First-principles data

| compound | space group | system | theory | result |
|---|---|---|---|---|
| ZnICl | P42/nmc | - | rev-vdW-DF2 | ρ 4.08 g cm⁻³ |
| CoCuHf2Sn2 | P-4m2 | - | DFT-r2SCAN | total magnetic moment per atom 0.00 μB/atom |
| cubic CdO2 | - | - | a calculation of effective masses (r2SCAN on HSE06's structure, without spin-orbit coupling) | average hole effective mass 1.24 m₀; electron density-of-states effective mass 8.71 m₀; effective electron mass mn* in the direction of lowest mass 2.83 m₀; effective electron mass mn* in the direction of largest mass 2.83 m₀; energy separation to the next conduction band at the CBM 1.99 eV; m*_DOS,h 2.60 m₀ |
| Ca2GaMgN3 | Cm | - | DFT-r2SCAN | heat of formation -0.93 eV/atom |
| BaLi2Si3 | P6/mmm | - | DFT-r2SCAN | heat of formation -0.25 eV/atom |
| Cu2SiSe3 | Cmc21 | no spin | DFT-r2SCAN | heat of formation -0.35 eV/atom |
| AgCs3O | P6_3/mmc | - | DFT-r2SCAN | total magnetic moment per atom 0.00 μB/atom |
| Al6Rh4Sc | P-6m2 | - | DFT-r2SCAN | atomic volume 15.6 Å^3/atom |
| Cd3O5Sr2 | R3m | - | DFT-r2SCAN | ρ 5.83 g cm⁻³; E_compound − E_competing phases 92 meV/atom; atomization energy per atom 3.96 eV/atom |
| RbYO2 | R-3m | - | DFT-r2SCAN | ρ 5.02 g cm⁻³; E_compound − E_competing phases -115 meV/atom; atomization energy per atom 5.59 eV/atom |
| Br6Na2Zr | P-31m | - | r2SCAN+rVV10 | heat of formation -1.66 eV/atom |
| B3 BeTe | - | - | DFT-r2SCAN | maximum eigenvalue of the hole effective-mass tensor 0.407 m₀; energy separation between the highest and second-highest valence bands at the VBM k-point 0.00 eV; n-type Fermi surface complexity factor Nv*K* 4.7 |